Relaxed structures from a DFT study of W on Si's site at the C core of the Lomer edge dislocation in SiC (F-43m)

They can include metastable forms and reference structures, such as a clean host or a free molecule. Learned potentials proposed many of the starting structures, and made any amorphous part.

The defect in the dipole's cell (C280Si279W, charge -2, net moment 2 μB), relaxed in r2SCAN:
560
Lattice="15.3561 -15.482 -1.5404 15.3562 15.482 1.5401 0 0 12.3218" pbc="T T T"
C 23.553 -3.754 -0.051
Si 15.323 -13.816 0.001
C 16.975 -12.724 0.001
C 13.926 -12.647 0.001
Si 15.753 -9.397 0.001
Si 18.832 -9.445 0.001
Si 12.74 -9.321 0
Si 9.729 -9.21 0.001
C 20.432 -8.359 0
C 14.278 -8.266 0.001
C 17.316 -8.307 0.002
C 8.187 -8.197 0.001
C 11.271 -8.21 0
Si 6.65 -5.163 0
Si 9.728 -5.162 0
Si 12.738 -5.072 0
Si 15.735 -4.99 0.001
Si 18.821 -4.953 0.002
Si 21.956 -4.906 -0.003
Si 25.132 -4.904 -0.008
C 8.189 -4.179 0
C 5.18 -4.06 0.001
C 11.198 -4.06 0
C 14.165 -3.908 0.001
C 17.214 -3.863 0.002
C 20.336 -3.795 0.005
C 26.757 -3.793 -0.001
Si 7.042 -1.039 0
Si 9.34 -1.039 -0.001
Si 4.183 -0.676 0.001
Si 12.2 -0.676 -0.001
Si 1.133 -0.581 0
Si 15.247 -0.583 0
Si 18.34 -0.515 0
Si 28.748 -0.511 -0.001
Si 21.499 -0.346 -0.004
Si 25.588 -0.343 -0.008
C 15.079 -14.901 1.542
Si 14.08 -11.562 1.542
Si 17.129 -11.631 1.542
C 18.762 -10.563 1.542
C 15.669 -10.489 1.542
C 12.679 -10.376 1.541
Si 8.188 -7.185 1.541
Si 11.274 -7.188 1.54
Si 14.29 -7.196 1.541
Si 17.328 -7.193 1.542
Si 20.434 -7.209 1.542
Si 23.543 -7.213 1.541
C 6.641 -6.178 1.541
C 9.735 -6.178 1.54
C 12.778 -6.12 1.54
C 15.789 -6.085 1.542
C 18.867 -6.079 1.543
C 21.983 -6.049 1.543
Si 8.19 -3.175 1.54
Si 5.254 -3.017 1.541
Si 11.127 -3.016 1.54
Si 14.039 -2.82 1.541
Si 17.081 -2.756 1.541
Si 20.21 -2.657 1.546
Si 26.875 -2.657 1.537
W 23.541 -2.419 1.542
C 9.604 -2.05 1.54
C 6.775 -2.05 1.54
C 3.936 -1.758 1.541
C 12.445 -1.759 1.539
C 15.457 -1.67 1.541
C 18.531 -1.608 1.54
C 28.561 -1.605 1.541
C 21.636 -1.414 1.548
C 25.454 -1.411 1.537
Si 6.242 1.437 1.541
Si 10.142 1.435 1.539
Si 3.055 1.599 1.541
Si 13.324 1.599 1.538
Si 16.408 1.665 1.54
Si 19.422 1.766 1.541
Si 27.663 1.767 1.54
Si 22.252 2.08 1.543
Si 24.832 2.081 1.541
C 8.187 2.408 1.539
C 4.784 2.654 1.542
C 11.594 2.655 1.536
C 14.758 2.76 1.537
C 17.806 2.836 1.539
C 20.698 3.046 1.542
C 26.388 3.047 1.541
C 23.543 3.319 1.541
Si 6.623 5.942 1.541
Si 9.752 5.941 1.539
Si 12.9 6.036 1.538
Si 15.978 6.084 1.539
Si 18.99 6.16 1.541
Si 22.001 6.271 1.541
C 8.188 7.105 1.54
C 11.3 7.124 1.538
C 14.416 7.177 1.538
C 17.453 7.217 1.54
C 20.46 7.273 1.541
Si 18.997 10.409 1.54
Si 12.912 10.53 1.538
Si 16 10.491 1.54
C 14.522 11.622 1.541
C 17.57 11.575 1.54
Si 15.321 -13.817 3.082
C 16.974 -12.724 3.082
C 13.925 -12.646 3.084
Si 15.752 -9.396 3.082
Si 18.831 -9.445 3.083
Si 12.74 -9.321 3.081
Si 9.729 -9.21 3.081
C 20.432 -8.36 3.083
C 14.278 -8.266 3.081
C 17.316 -8.307 3.082
C 8.187 -8.197 3.081
C 11.271 -8.209 3.081
Si 6.65 -5.163 3.081
Si 9.728 -5.162 3.081
Si 12.738 -5.072 3.081
Si 15.734 -4.99 3.082
Si 18.819 -4.953 3.084
Si 21.951 -4.905 3.09
Si 25.128 -4.905 3.085
C 8.189 -4.179 3.08
C 5.18 -4.06 3.081
C 11.198 -4.06 3.08
C 14.165 -3.908 3.081
C 17.213 -3.862 3.081
C 20.332 -3.796 3.084
C 23.533 -3.753 3.133
C 26.753 -3.792 3.078
Si 7.042 -1.039 3.08
Si 9.34 -1.039 3.08
Si 4.183 -0.676 3.081
Si 12.2 -0.676 3.08
Si 1.133 -0.581 3.081
Si 15.247 -0.582 3.081
Si 18.341 -0.514 3.083
Si 28.748 -0.511 3.083
Si 21.497 -0.346 3.092
Si 25.586 -0.343 3.087
C 5.901 0.376 3.081
C 10.479 0.376 3.079
C 2.805 0.516 3.082
C 13.575 0.517 3.078
C 16.656 0.581 3.08
C 19.734 0.693 3.09
C 27.354 0.693 3.09
C 22.718 1.064 3.083
C 24.367 1.064 3.081
Si 8.188 3.578 3.08
Si 4.912 3.762 3.082
Si 11.466 3.762 3.078
Si 14.603 3.85 3.078
Si 17.649 3.918 3.081
Si 20.605 4.096 3.082
Si 26.48 4.098 3.081
Si 23.542 4.283 3.082
C 6.597 4.78 3.081
C 9.778 4.78 3.079
C 12.969 4.921 3.077
C 16.062 4.995 3.079
C 19.051 5.107 3.081
C 22.012 5.267 3.082
C 25.074 5.267 3.081
Si 11.297 8.273 3.079
Si 14.404 8.288 3.079
Si 17.442 8.284 3.08
Si 20.458 8.293 3.081
C 9.748 9.434 3.079
C 12.865 9.405 3.079
C 15.944 9.399 3.08
C 18.954 9.363 3.081
Si 14.653 12.725 3.081
Si 17.698 12.661 3.08
C 16.28 13.814 3.081
C 15.071 -14.904 4.621
Si 14.08 -11.562 4.623
Si 17.128 -11.631 4.623
C 18.762 -10.563 4.623
C 15.668 -10.488 4.623
C 12.679 -10.375 4.622
Si 8.188 -7.185 4.621
Si 11.274 -7.188 4.621
Si 14.29 -7.196 4.622
Si 17.329 -7.193 4.623
Si 20.433 -7.211 4.626
Si 23.542 -7.213 4.623
C 6.641 -6.178 4.621
C 9.735 -6.178 4.621
C 12.779 -6.12 4.621
C 15.789 -6.085 4.622
C 18.868 -6.08 4.624
C 21.983 -6.055 4.629
Si 8.19 -3.175 4.621
Si 5.252 -3.017 4.621
Si 11.129 -3.016 4.62
Si 14.045 -2.82 4.621
Si 17.097 -2.757 4.622
Si 20.252 -2.666 4.623
Si 26.832 -2.667 4.619
Si 23.535 -2.531 4.627
C 9.605 -2.05 4.62
C 6.774 -2.05 4.621
C 3.932 -1.759 4.621
C 12.448 -1.759 4.62
C 15.467 -1.671 4.621
C 18.56 -1.612 4.62
C 28.532 -1.61 4.62
C 21.762 -1.477 4.623
C 25.325 -1.475 4.619
Si 6.241 1.437 4.621
Si 10.143 1.435 4.619
Si 3.054 1.599 4.622
Si 13.325 1.599 4.619
Si 16.409 1.665 4.621
Si 19.422 1.767 4.627
Si 27.662 1.767 4.626
Si 22.251 2.081 4.623
Si 24.832 2.082 4.621
C 8.186 2.408 4.62
C 4.783 2.654 4.622
C 11.594 2.655 4.617
C 14.759 2.76 4.618
C 17.806 2.836 4.622
C 20.698 3.048 4.623
C 26.388 3.048 4.622
C 23.543 3.32 4.622
Si 6.623 5.942 4.622
Si 9.752 5.941 4.62
Si 12.9 6.036 4.619
Si 15.978 6.084 4.62
Si 18.99 6.16 4.621
Si 22.001 6.272 4.622
C 8.188 7.105 4.621
C 11.3 7.124 4.62
C 14.415 7.178 4.619
C 17.453 7.217 4.621
C 20.46 7.273 4.622
Si 18.997 10.409 4.621
Si 12.91 10.53 4.62
Si 16 10.491 4.621
C 14.521 11.622 4.62
C 17.57 11.575 4.621
Si 15.318 -13.819 6.161
C 16.972 -12.725 6.162
C 13.921 -12.65 6.162
Si 15.753 -9.396 6.162
Si 18.832 -9.445 6.164
Si 12.74 -9.32 6.161
Si 9.729 -9.209 6.162
C 20.431 -8.36 6.165
C 14.278 -8.266 6.162
C 17.317 -8.307 6.163
C 8.187 -8.196 6.162
C 11.271 -8.209 6.161
Si 6.65 -5.163 6.161
Si 9.729 -5.162 6.161
Si 12.739 -5.071 6.161
Si 15.738 -4.989 6.162
Si 18.825 -4.952 6.163
Si 21.966 -4.888 6.163
Si 25.118 -4.886 6.162
C 8.189 -4.178 6.161
C 5.179 -4.06 6.162
C 11.199 -4.06 6.16
C 14.168 -3.908 6.161
C 17.219 -3.862 6.162
C 20.342 -3.795 6.163
C 26.748 -3.792 6.16
C 23.545 -3.695 6.169
Si 7.041 -1.039 6.161
Si 9.341 -1.039 6.16
Si 4.18 -0.677 6.162
Si 12.203 -0.677 6.16
Si 1.127 -0.583 6.161
Si 15.253 -0.584 6.161
Si 18.355 -0.519 6.162
Si 28.734 -0.516 6.161
Si 21.545 -0.371 6.164
Si 25.538 -0.369 6.161
C 5.9 0.376 6.162
C 10.48 0.376 6.159
C 2.802 0.515 6.162
C 13.578 0.516 6.158
C 16.664 0.578 6.16
C 19.755 0.678 6.162
C 27.334 0.679 6.163
C 22.723 1.066 6.163
C 24.363 1.067 6.162
Si 8.188 3.578 6.16
Si 4.911 3.761 6.163
Si 11.466 3.761 6.158
Si 14.604 3.85 6.159
Si 17.649 3.918 6.162
Si 20.605 4.097 6.163
Si 26.479 4.098 6.162
Si 23.542 4.284 6.162
C 6.597 4.78 6.162
C 9.777 4.78 6.159
C 12.969 4.921 6.158
C 16.062 4.995 6.16
C 19.051 5.107 6.162
C 22.012 5.268 6.162
C 25.073 5.268 6.162
Si 11.297 8.273 6.162
Si 14.403 8.289 6.16
Si 17.442 8.284 6.161
Si 20.458 8.293 6.162
C 9.748 9.432 6.167
C 12.864 9.405 6.16
C 15.944 9.399 6.161
C 18.954 9.363 6.161
Si 14.636 12.724 6.16
Si 17.692 12.661 6.161
C 16.27 13.813 6.161
C 15.071 -14.904 7.702
Si 14.08 -11.562 7.7
Si 17.128 -11.632 7.702
C 18.762 -10.564 7.703
C 15.669 -10.488 7.702
C 12.679 -10.375 7.701
Si 8.188 -7.185 7.702
Si 11.275 -7.188 7.702
Si 14.291 -7.196 7.702
Si 17.33 -7.192 7.703
Si 20.437 -7.204 7.703
Si 23.543 -7.208 7.701
C 6.641 -6.178 7.702
C 9.735 -6.178 7.701
C 12.779 -6.12 7.701
C 15.791 -6.084 7.702
C 18.87 -6.078 7.704
C 21.989 -6.041 7.703
Si 8.19 -3.175 7.701
Si 5.252 -3.017 7.702
Si 11.129 -3.016 7.701
Si 14.046 -2.82 7.702
Si 17.1 -2.757 7.703
Si 20.257 -2.666 7.704
Si 26.829 -2.667 7.701
Si 23.54 -2.533 7.703
C 6.773 -2.05 7.701
C 9.606 -2.05 7.7
C 3.931 -1.759 7.702
C 12.449 -1.76 7.7
C 15.47 -1.672 7.701
C 18.565 -1.614 7.702
C 28.528 -1.611 7.702
C 21.774 -1.482 7.704
C 25.316 -1.479 7.701
Si 6.24 1.436 7.701
Si 10.143 1.434 7.7
Si 3.052 1.598 7.702
Si 13.327 1.598 7.699
Si 16.413 1.662 7.701
Si 19.43 1.759 7.702
Si 27.654 1.76 7.702
Si 22.252 2.081 7.703
Si 24.832 2.082 7.702
C 8.186 2.407 7.7
C 4.782 2.653 7.703
C 11.595 2.655 7.697
C 14.761 2.758 7.698
C 17.811 2.833 7.7
C 20.699 3.047 7.703
C 26.387 3.048 7.701
C 23.543 3.319 7.702
Si 6.624 5.942 7.703
Si 9.752 5.941 7.701
Si 12.9 6.036 7.699
Si 15.978 6.085 7.7
Si 18.99 6.16 7.702
Si 22.001 6.272 7.702
C 8.188 7.105 7.702
C 11.3 7.125 7.701
C 14.415 7.178 7.699
C 17.453 7.217 7.701
C 20.46 7.273 7.702
Si 18.996 10.409 7.702
Si 12.907 10.531 7.7
Si 15.997 10.492 7.701
C 14.516 11.622 7.701
C 17.567 11.575 7.701
Si 15.322 -13.817 9.241
C 16.974 -12.724 9.242
C 13.925 -12.646 9.239
Si 15.753 -9.396 9.242
Si 18.832 -9.445 9.242
Si 12.74 -9.321 9.241
Si 9.729 -9.21 9.242
C 20.432 -8.36 9.241
C 14.278 -8.266 9.242
C 17.317 -8.307 9.243
C 8.187 -8.197 9.242
C 11.271 -8.209 9.242
Si 6.65 -5.163 9.242
Si 9.729 -5.162 9.241
Si 12.739 -5.071 9.242
Si 15.737 -4.989 9.243
Si 18.825 -4.952 9.244
Si 21.965 -4.887 9.243
Si 25.118 -4.887 9.241
C 8.189 -4.179 9.241
C 5.179 -4.06 9.242
C 11.199 -4.06 9.241
C 14.168 -3.908 9.242
C 17.219 -3.862 9.243
C 20.341 -3.795 9.244
C 26.747 -3.792 9.241
C 23.542 -3.695 9.236
Si 7.041 -1.039 9.241
Si 9.341 -1.039 9.24
Si 4.18 -0.677 9.242
Si 12.203 -0.677 9.241
Si 1.127 -0.583 9.242
Si 15.253 -0.584 9.241
Si 18.355 -0.519 9.243
Si 28.734 -0.516 9.242
Si 21.546 -0.371 9.244
Si 25.54 -0.368 9.241
C 5.9 0.376 9.242
C 10.48 0.376 9.239
C 2.802 0.515 9.243
C 13.578 0.516 9.238
C 16.664 0.577 9.241
C 19.755 0.677 9.24
C 27.334 0.679 9.241
C 22.723 1.066 9.243
C 24.364 1.067 9.242
Si 8.188 3.578 9.241
Si 4.911 3.761 9.243
Si 11.467 3.761 9.238
Si 14.604 3.85 9.238
Si 17.65 3.918 9.239
Si 20.606 4.096 9.242
Si 26.479 4.098 9.241
Si 23.542 4.284 9.242
C 6.597 4.779 9.242
C 9.778 4.779 9.239
C 12.97 4.92 9.238
C 16.063 4.995 9.239
C 19.051 5.107 9.242
C 22.012 5.268 9.242
C 25.073 5.268 9.242
Si 11.294 8.277 9.24
Si 14.402 8.289 9.24
Si 17.441 8.285 9.241
Si 20.458 8.293 9.242
C 9.743 9.443 9.241
C 12.863 9.407 9.24
C 15.942 9.4 9.241
C 18.953 9.363 9.242
Si 14.634 12.724 9.241
Si 17.691 12.661 9.241
C 16.268 13.812 9.242
C 15.079 -14.901 10.782
Si 14.081 -11.562 10.781
Si 17.129 -11.631 10.782
C 18.762 -10.563 10.783
C 15.669 -10.489 10.782
C 12.679 -10.376 10.782
Si 8.188 -7.185 10.782
Si 11.275 -7.188 10.782
Si 14.29 -7.196 10.782
Si 17.329 -7.193 10.783
Si 20.434 -7.209 10.78
Si 23.544 -7.213 10.78
C 6.641 -6.178 10.782
C 9.735 -6.178 10.782
C 12.779 -6.12 10.782
C 15.789 -6.085 10.783
C 18.868 -6.079 10.783
C 21.983 -6.052 10.777
Si 8.19 -3.175 10.781
Si 5.252 -3.017 10.782
Si 11.129 -3.016 10.781
Si 14.045 -2.82 10.782
Si 17.098 -2.757 10.784
Si 20.253 -2.666 10.786
Si 26.834 -2.667 10.782
Si 23.544 -2.532 10.78
C 9.606 -2.05 10.781
C 6.774 -2.05 10.782
C 3.932 -1.759 10.782
C 12.448 -1.759 10.781
C 15.468 -1.671 10.782
C 18.561 -1.612 10.784
C 28.533 -1.609 10.784
C 21.764 -1.477 10.787
C 25.328 -1.475 10.782
Si 6.241 1.436 10.782
Si 10.143 1.435 10.78
Si 3.054 1.599 10.782
Si 13.325 1.599 10.779
Si 16.41 1.664 10.78
Si 19.423 1.766 10.777
Si 27.662 1.768 10.777
Si 22.252 2.081 10.784
Si 24.833 2.082 10.782
C 8.186 2.407 10.78
C 4.783 2.653 10.783
C 11.595 2.655 10.778
C 14.759 2.759 10.778
C 17.807 2.836 10.778
C 20.699 3.047 10.782
C 26.388 3.048 10.781
C 23.543 3.32 10.782
Si 6.624 5.942 10.781
Si 9.752 5.941 10.779
Si 12.9 6.036 10.778
Si 15.978 6.084 10.779
Si 18.99 6.16 10.782
Si 22.001 6.272 10.783
C 8.188 7.105 10.78
C 11.3 7.124 10.777
C 14.415 7.178 10.779
C 17.453 7.217 10.781
C 20.46 7.273 10.782
Si 18.996 10.409 10.782
Si 12.907 10.53 10.781
Si 15.997 10.492 10.781
C 14.516 11.622 10.782
C 17.567 11.575 10.782
C 5.902 0.376 12.323
C 10.479 0.376 12.32
C 2.805 0.516 12.323
C 13.575 0.517 12.319
C 16.656 0.581 12.32
C 19.735 0.691 12.314
C 27.355 0.694 12.313
C 22.72 1.063 12.324
C 24.368 1.064 12.322
Si 8.188 3.578 12.321
Si 4.912 3.761 12.323
Si 11.466 3.761 12.319
Si 14.603 3.85 12.319
Si 17.649 3.918 12.32
Si 20.605 4.096 12.323
Si 26.48 4.098 12.322
Si 23.542 4.283 12.323
C 6.597 4.78 12.322
C 9.777 4.78 12.32
C 12.969 4.921 12.318
C 16.062 4.995 12.319
C 19.051 5.107 12.322
C 22.012 5.267 12.323
C 25.074 5.267 12.322
Si 11.298 8.271 12.317
Si 14.404 8.288 12.32
Si 17.442 8.284 12.321
Si 20.458 8.293 12.322
C 9.749 9.43 12.315
C 12.865 9.404 12.32
C 15.944 9.399 12.321
C 18.954 9.363 12.322
Si 14.637 12.724 12.322
Si 17.692 12.661 12.322
C 16.27 13.813 12.322
